## melt-quenched amorphous InGaZnO₄ (quench rate 270 K/ps), In atom (neighbours O at 2.10, 2.13, 2.19, 2.26 and 2.55 Å; H at 1.78 Å; nearest metal Ga at 3.01 Å; 1.78 Å from the defect) at an O vacancy holding two H (charge 0; as two H on metals; the missing O was bonded to 2 In and 1 Ga; nearest metals Ga at 1.8 Å, In at 2.3 Å, Zn at 2.8 Å, In at 2.9 Å and Zn at 3.5 Å)
LAK on r2SCAN geometries results
remark: such values missed their lab check, which had only other elements; a learned potential made the glass; includes a lasting rearrangement of the glass
quadrupole coupling constant C_Q of ¹¹⁵In: 353 MHz
η_Q: 0.86

## amorphous phase of In-Ga-Zn-O with 4:1:1 cation stoichiometry, In atom (bonded to 4 O; to 5 O without the defect; 2.38 Å from the defect) at an O vacancy (charge 0; the missing O was bonded to 2 In, 1 Ga and 1 Zn; nearest metals Ga at 1.3 Å, In at 2.0 Å, In at 2.4 Å, Zn at 2.5 Å and In at 3.5 Å)
LAK on r2SCAN geometries results
remark: such values missed their lab check, which had only other elements; a learned potential made the glass
quadrupole coupling constant C_Q of ¹¹⁵In: 297 MHz

## amorphous phase of In-Ga-Zn-O with 1:3:2 cation stoichiometry, In atom (bonded to 6 O at 2.09 to 2.32 Å), sample 3, generated by quenching, no defect introduced
HSE06 on r2SCAN geometries results
remark: such values missed their lab check, which had only other elements; a learned potential made the glass
quadrupole coupling constant C_Q of ¹¹⁵In: -150 MHz

## amorphous phase of In-Ga-Zn-O with 5:1:3 cation stoichiometry, In atom (bonded to 5 O; 3.50 Å from the defect) at an O vacancy (charge +2; the missing O was bonded to 2 In and 1 Zn; nearest metals Zn at 2.0 Å, In at 2.4 Å, In at 2.5 Å, In at 3.4 Å and In at 3.5 Å)
LAK on r2SCAN geometries results
remark: such values missed their lab check, which had only other elements; a learned potential made the glass
quadrupole coupling constant C_Q of ¹¹⁵In: -297 MHz

## amorphous indium-gallium oxide (1:1 In:Ga), In atom (neighbours O at 2.04, 2.07, 2.08 and 2.10 Å; nearest metal Ga at 3.14 Å; 2.22 Å from the defect) at an O vacancy (charge +2; the missing O was bonded to 2 In and 1 Ga; nearest metals In at 2.2 Å, In at 2.4 Å, Ga at 2.8 Å, Ga at 3.1 Å and Ga at 3.4 Å)
LAK on r2SCAN geometries results
remark: such values missed their lab check, which had only other elements; a learned potential made the glass; includes a lasting rearrangement of the glass
quadrupole coupling constant C_Q of ¹¹⁵In: 386 MHz
η_Q: 0.12

## In₂O₃ with an amorphous structure, In atom (bonded to 5 O; 3.19 Å from the defect) at interstitial H (charge -1; as H on metal; nearest metals In at 1.9 Å, In at 2.0 Å, In at 2.9 Å, In at 3.0 Å and In at 3.2 Å)
HSE06 on r2SCAN geometries results
remark: such values missed their lab check, which had only other elements; a learned potential made the glass; usually not the lowest form at this charge; the sign means little, as η is near 1
quadrupole coupling constant C_Q of ¹¹⁵In: 164 MHz

## amorphous phase of In-Ga-Zn-O with 10:1:1 cation stoichiometry, In atom (with a share of the trapped electrons; neighbours O at 2.13, 2.13 and 2.14 Å; nearest metal Zn at 2.92 Å; 2.63 Å from the defect) at an O vacancy holding one H (charge -1; as H on metal; the missing O was bonded to 4 In; nearest metals In at 2.2 Å, In at 2.4 Å, In at 2.5 Å, In at 2.6 Å and In at 2.6 Å)
HSE06 on r2SCAN geometries results
remark: such values missed their lab check, which had only other elements; a learned potential made the glass; it may ionize in a larger cell; metals trap two of the electrons, and in HSE06 such forms are almost never as stable as charge +1
quadrupole coupling constant C_Q of ¹¹⁵In: -171 MHz
η_Q: 0.38

## amorphous In-Zn oxide (In:Zn = 1:2), In atom (with a share of the trapped electrons; neighbours O at 2.09, 2.10, 2.17, 2.21 and 2.63 Å; nearest metal In at 2.96 Å; 2.31 Å from the defect) at an O vacancy holding one H (charge -1; as H on metal; the missing O was bonded to 4 In; nearest metals In at 1.9 Å, In at 2.2 Å, In at 2.3 Å, In at 2.7 Å and Zn at 2.9 Å)
HSE06 on r2SCAN geometries results
remark: such values missed their lab check, which had only other elements; a learned potential made the glass; it may ionize in a larger cell; metals trap two of the electrons, and in HSE06 such forms are almost never as stable as charge +1; the sign means little, as η is near 1
quadrupole coupling constant C_Q of ¹¹⁵In: -279 MHz
η_Q: 0.88

## amorphous indium-gallium oxide (1:2 In:Ga), In atom (bonded to 5 O at 2.09 to 2.18 Å), sample 1, generated by quenching, no defect introduced
HSE06 on r2SCAN geometries results
remark: such values missed their lab check, which had only other elements; a learned potential made the glass
quadrupole coupling constant C_Q of ¹¹⁵In: 221 MHz

## amorphous In-Ga oxide (In:Ga = 3:1), In atom (bonded to 6 O; 3.85 Å from the defect) at an O vacancy holding one H (charge +1; as H on metal; the missing O was bonded to 2 In and 2 Ga; nearest metals Ga at 2.0 Å, In at 2.1 Å, Ga at 2.3 Å, In at 2.7 Å and Ga at 3.3 Å)
HSE06 on r2SCAN geometries results
remark: such values missed their lab check, which had only other elements; a learned potential made the glass
quadrupole coupling constant C_Q of ¹¹⁵In: -131 MHz

## amorphous indium-zinc oxide (1:1 In:Zn), In atom (bonded to 5 O; 3.10 Å from the defect) at interstitial H (charge -1; as H on metal; nearest metals Zn at 1.8 Å, In at 1.9 Å, Zn at 2.0 Å, Zn at 3.0 Å and In at 3.1 Å)
HSE06 on r2SCAN geometries results
remark: such values missed their lab check, which had only other elements; a learned potential made the glass; it may ionize in a larger cell; usually not the lowest form at this charge; the sign means little, as η is near 1
quadrupole coupling constant C_Q of ¹¹⁵In: -192 MHz

## amorphous indium-gallium oxide (1:5 In:Ga), In atom (bonded to 5 O; 3.45 Å from the defect) at an O vacancy holding two H (charge 0; as two H on metals; the missing O was bonded to 1 In and 3 Ga; nearest metals Ga at 2.1 Å, Ga at 2.1 Å, In at 2.3 Å, Ga at 2.8 Å and In at 3.5 Å)
HSE06 on r2SCAN geometries results
remark: such values missed their lab check, which had only other elements; a learned potential made the glass
quadrupole coupling constant C_Q of ¹¹⁵In: 308 MHz

## amorphous phase of In-Ga-Zn-O with 3:1:1 cation stoichiometry, In atom (bonded to 6 O; 3.83 Å from the defect) at interstitial H (charge -1; as a hydroxyl; nearest metals In at 2.7 Å, In at 2.7 Å, In at 2.9 Å, In at 3.0 Å and Ga at 3.0 Å)
r2SCAN results
remark: such values missed their lab check, which had only other elements; a learned potential made the glass; metals trap two of the electrons, and in HSE06 such forms are almost never as stable as charge +1
quadrupole coupling constant C_Q of ¹¹⁵In: -268 MHz
η_Q: 0.54

## amorphous indium-zinc oxide (1:3 In:Zn), In atom (bonded to 6 O at 2.08 to 2.33 Å), sample 3, generated by quenching, no defect introduced
HSE06 on r2SCAN geometries results
remark: such values missed their lab check, which had only other elements; a learned potential made the glass
quadrupole coupling constant C_Q of ¹¹⁵In: 189 MHz

## amorphous indium-zinc oxide (5:1 In:Zn), In atom (bonded to 4 O; to 6 O without the defect; 2.73 Å from the defect) at an O vacancy (charge +2; the missing O was bonded to 3 In and 1 Zn; nearest metals Zn at 2.5 Å, In at 2.6 Å, In at 2.7 Å, In at 2.7 Å and In at 3.0 Å)
r2SCAN results
remark: such values missed their lab check, which had only other elements; a learned potential made the glass; the sign means little, as η is near 1
quadrupole coupling constant C_Q of ¹¹⁵In: 318 MHz
η_Q: 0.93

## amorphous phase of In-Ga-Zn-O with 1:1:4 cation stoichiometry, In atom (bonded to 6 O at 2.12 to 2.51 Å), sample 2, generated by quenching, no defect introduced
LAK on r2SCAN geometries results
remark: such values missed their lab check, which had only other elements; a learned potential made the glass
quadrupole coupling constant C_Q of ¹¹⁵In: 256 MHz